Calculated properties

Formula, Symmetry, experiment, Theory, Remark, Result
PdAu, P4/nmm, -, DFT-LDA, doubtful, electronic DOS in a window of about ±0.2 eV centered on the Fermi energy 0.846 states/eV per atom
hexagonal Ga2TeSe, No. 186, -, DFT-LDA, -, volume per atom 26.2 Å³/atom
orthorhombic SrBaOI2, No. 46, -, MACE-MPA-0 (machine-learned potential), -, "Voigt–Reuss–Hill shear modulus 9.11 GPa; modulus of elasticity (Hill average) 24.46 GPa; highest Γ-point phonon frequency of the simulation cell 406.0 cm-1; ΔH_mix relative to Sr2OI2 (Ibam) and Ba2OI2 (Ibam) 7.832 meV per atom; Hill-averaged Poisson ratio 0.343; speed of sound (longitudinal, polycrystalline) 2.855 km/s"
alpha-quartz SiO2, No. 154, "formation enthalpy -910.7 kJ/mol, or -3.1463 eV/atom (α-quartz, 298 K)", PBEsol+D3, doubtful: it includes the strain energy of another functional's geometry, formation energy -2.74 eV/atom